First-principles data

The (Li_i + Mg_Hf) complex in m-HfO2 (charge 0, spin 1/2, about C1 symmetry, nucleus: O with 1 Li at 2.18 Å, 2 Hf at 2.18 to 2.25 Å and 1 Mg at 2.26 Å, with the most spin) was studied in HSE (remark: this charge is never the stable one), where its isotropic ¹⁷O hyperfine coupling a equals -43.2 MHz, its axial ¹⁷O hyperfine coupling b (A∥ = a + 2b) equals -123 MHz, its quadrupole coupling eQVzz/h of ¹⁷O equals -14.7 MHz, its field-gradient asymmetry η equals 0.11, its net spin on the atom (in its Voronoi cell) equals 0.830 electrons and its net s spin on the atom (in its PAW sphere) equals 0.011 electrons.
an O vacancy with added N near the interface of amorphous Al2O3 on amorphous InGa3Zn2O8 (0.4 Å into the amorphous Al2O3 from interface 2) was studied in HISS (remark: one site in one model; includes a wider rearrangement of the stack; a lower structure may be missing; the defect moves or rebonds away from this site; an unsure charge correction; not checked against measurements), where its passivation reaction energy (negative if exothermic) exchanging atoms with N2 molecules (Fermi level at mid-gap of amorphous InGa3Zn2O8) equals 0.69 eV.
Sc_B in cubic BAs was studied in r2SCAN with HSE06 band edges (remark: not converged with the cell's size; less sure for a partly filled d or f shell; a charge may not be stable), where its transition level above valence band (+2/+1) equals 0.06 eV and its transition level below conduction band (+2/+1) equals 1.77 eV.
CF2C(O)CHC(CF)O adsorbed on Al/Cu-terminated θ-CuAl2(101) was studied in rev-vdW-DF2, where its shortest bond from adsorbate O to surface Al equals 1.79 Å, its shortest bond from adsorbate C to surface Al equals 2.03 Å, its shortest bond from adsorbate C to surface Cu equals 2.05 Å, its shortest bond from adsorbate O to surface Cu equals 2.21 Å, its longest O-C bond length within the adsorbate equals 1.42 Å and its longest C-C bond length within the adsorbate equals 1.45 Å.
An O atom (neighbours Zn at 1.93 Å (which has 5 O), In at 2.09 Å (5 O), In at 2.12 Å (4 O), Zn at 2.36 Å (4 O); 4.39 Å from the defect) at an O vacancy holding one H (charge 0; as H on metal; the missing O was bonded to 3 In; nearest metals In at 2.0 Å, In at 2.2 Å, In at 2.3 Å, Zn at 3.1 Å and In at 3.1 Å) in amorphous InGaZnO4 (a-InGaZnO4) was studied in HSE06 on r2SCAN geometries (remark: not checked against measurements; a learned potential made the glass; the structure isn't a minimum in HSE06; it may ionize in a larger cell; this form is never the stable one in HSE06), where its isotropic ¹⁷O hyperfine coupling equals -59.0 MHz, its principal ¹⁷O hyperfine value (smallest in size) equals -48.5 MHz, its principal ¹⁷O hyperfine value (middle in size) equals -48.7 MHz and its principal ¹⁷O hyperfine value (largest in size) equals -79.7 MHz.
Sc(N(CH3)2)2 adsorbed on Sc/Si-terminated ScSi(010) (axes c < a < b) was studied in RPBE//rev-vdW-DF2 (remark: the same calculation in rev-vdW-DF2 missed its lab check), where its formation energy (against Sc(s), CH4(g), NH3(g) and H2(g)) equals 3.16 eV.
Within DD-PBE0 on HSE06 geometries, the (Ti_Al + Ca_Al) complex in 2H-AlN (charge -1, spin 1/2, about Cs symmetry, nucleus: Al with 4 N at 1.86 to 1.90 Å, 3.12 Å from the atom with the most spin, mean of 2 alike) (remark: the isotropic part lacks core polarization) is found to have an isotropic ²⁷Al hyperfine coupling a of 7.53 MHz and an axial ²⁷Al hyperfine coupling b (A∥ = a + 2b) of 0.87 MHz.
Within binary-encounter-Bethe (BEB) theory on G0W0 levels//ωB97X-D3(BJ), gaseous CH3CHF (name: 1-fluoroethyl radical) (remark: not checked against measurements) is found to have an electron energy at the peak of the ionization cross section of 88 eV.